Calculated properties

Within PBEsol, BeSe in P6₃/mmc, no. 194 is found to have a bulk modulus of 96 GPa. Experimentally, BeSe (zincblende, F-43m) has a bulk modulus of 92 GPa.
Within PET-OMat-S (machine-learned potential), Nb₂W₂RuC₅ in P3m1, no. 156 is found to have a minimum optical phonon frequency ω_min at the Γ point (imaginary modes negative) of 77.68 1/cm.
Within r2SCAN, SrCeHg₂ in P4/mmm, no. 123 is found to have an electronic density of states near the Fermi level (within about 0.4 eV) of 1.232 states/eV per atom, a spin polarisation of the electronic states near the Fermi level of 49.50 % and a max. atomic spin moment ms of 1.156 μ_B.
Within HSE06, CoNi₅ in Cmmm, no. 65 is found to have a heat of formation of -0.13 eV/atom.
SnHf2SiO8 in Immm was studied in HSE06, where its calculated min. direct gap equals 3.827 eV.
Within vdW-DF-cx, Ta₂Pd in P4/nmm, no. 129 (at 2 GPa) is found to have a calculated energy gap of 0.00 eV.
Within HSE06, Pt₇Sb in Fm3̄m, no. 225 is found to have an electronic density of states near the Fermi level (within about 0.2 eV) of 0.799 states/eV per atom.
Within r2SCAN, In₂BP₃ in I4̄m2, no. 119 (-3% uniaxial strain along [001]) is found to have a strain energy of 6.657 meV atom⁻¹ and a stress along the uniaxial loading direction (positive for tension) of -3.312 GPa.
Within PET-OMat-S (machine-learned potential), LaSc2Al3 in P4/mmm is found to have a heat of formation of -0.41 eV/atom.
ScSb₃Se₂Te₄ in Pm, no. 6 was studied in r2SCAN+D3(BJ), where its mean atomic volume equals 30.6 Å3/atom.
Within r2SCAN+SOC, TaNbRu in I4mm, no. 107 is found to have a calculated energy gap of 0.00 eV.
Within MACE-MPA-0+D3(BJ) (machine-learned potential), Cs₃Au₂Br in Immm, no. 71 is found to have a bulk modulus of 11 GPa.
Within PBE0+SOC, In₂Al₅As₄P₃ in R3m, no. 160 (-0.5% biaxial strain in the (0001) plane) is found to have a calculated min. direct gap of 2.476 eV.
BaAu2Bi2 in P21/m was studied in PET-OMat-S (machine-learned potential), where its heat of formation equals -0.52 eV/atom.
InGaAl2Sb4 in C2/m was studied in r2SCAN, where its polycrystalline shear wave velocity equals 1.773 km s⁻¹ and its Debye temperature from elastic constants equals 203.8 K.
Within HISS, Ti4AuCu in P4/mmm is found to have an electronic density of states near the Fermi level (within about 0.2 eV) of 0.275 states/eV per atom.